Within r2SCAN+rVV10//rev-vdW-DF2, Al(Me-amd)Cl2 adsorbed on Al-terminated θ-CuAl2(001) (Me-amd: N,N'-dimethylacetamidinate) (remark: the same calculation in rev-vdW-DF2 missed its lab check on binding energies) is found to have a harmonic free energy of adsorption at 10 Pa (300 °C) of 0.04 eV and a harmonic free energy of adsorption at 10 Pa (400 °C) of 0.39 eV.
Within rev-vdW-DF2, CH2CNH on Al/Ru-terminated RuAl(110) (remark: this method missed its lab check on binding energies) is found to have a harmonic free energy of adsorption at 10 Pa (200 °C) of -1.19 eV, a harmonic free energy of adsorption at 10 Pa (300 °C) of -0.91 eV and a harmonic free energy of adsorption at 10 Pa (400 °C) of -0.62 eV.
Within RPBE//rev-vdW-DF2, H2O on Al-terminated D0₂₃-ZrAl3(110) (remark: the same calculation in rev-vdW-DF2 missed its lab check on binding energies) is found to have a harmonic free energy of adsorption at 10 Pa (200 °C) of 0.78 eV, a harmonic free energy of adsorption at 10 Pa (300 °C) of 0.99 eV and a harmonic free energy of adsorption at 10 Pa (400 °C) of 1.20 eV.
Within rev-vdW-DF2, adsorbed CH3I on the Al/Cu-terminated (001) facet of the η2 phase of CuAl (lattice parameters a > c > b) (remark: this method missed its lab check on binding energies) is found to have a harmonic free energy of adsorption at 10 Pa (200 °C) of 0.48 eV, a harmonic free energy of adsorption at 10 Pa (300 °C) of 0.69 eV and a harmonic free energy of adsorption at 10 Pa (400 °C) of 0.90 eV.